## Y3Ag3HfSe8 (R-3m)
r2SCAN+rVV10 results
electron eff. mass (ab plane): 0.68 m_e
electron mass parallel to the c-axis: 2.6 m_e